Simulation summary

PbRhSr (space group No. 62); r²SCAN; net magnetic moment 0.00 μB/atom
NiCoB (space group No. 69); r2SCAN+rVV10; shear modulus 128 GPa; Young's modulus 331 GPa
SnAlAgS$_{4}$ (space group No. 82); r2SCANh; volume 24.1 Å³/atom
Sr2GdMoO6 (space group P21/c); r2SCAN+U; shear modulus 65 GPa; Young's modulus 169 GPa
Mn$_{2}$BaAs$_{2}$(1 0 0) surface (space group No. 139), slab: large; BEEF-vdW, on RPBE's structures; adsorption energy of N by BEEF-vdW -0.72 eV
Ru$_{2}$Lu$_{2}$O$_{7}$ (space group No. 227); r2SCAN+U; bulk modulus 215 GPa
Hf$_{4}$ON(1 1 $\bar{1}$) surface (space group No. 14); r2SCAN+rVV10; surface energy 2.45 J/m2
Al$_{3}$GaEr$_{2}$ (space group No. 166); r²SCAN; shear modulus 69 GPa; Young's modulus 164 GPa
ZrFe5Si3 (space group Pnma); r²SCAN; shear modulus 80 GPa; Young's modulus 204 GPa
HfS3 (space group P21/m), (001) surface; r2SCAN+rVV10; ionization energy 6.24 eV
IrSr$_{2}$O$_{3}$ (space group No. 71); r²SCAN; formation energy -2.20 eV/atom
α-AgSbS$_{2}$(1 0 1) surface (space group No. 15); band alignment in G0W0 (on r2SCAN's bands) (remark: about 0.8 eV less on a face of like energy); barrier for electrons from InP by G0W0 at the most stable face 0.88 eV
Al$_{3}$Zr$_{4}$ (space group No. 191); r²SCAN; mean energy of a set of vacancies 2.32 eV
Sc$_{2}$CdO$_{4}$ (space group No. 227); HSE06; calculated band gap 4.49 eV
Bi$_{2}$Se$_{3}$O$_{9}$ (space group No. 14), In atom occupying a Se lattice site (In$_\text{Se}$); the study of a defect (r2SCAN, against HSE06's band edges); defect's formation energy in mid-gap, under the growth that favours it 2.23 eV
ScMg$_{6}$LiO$_{8}$ (space group No. 123); r²SCAN; formation energy -3.04 eV/atom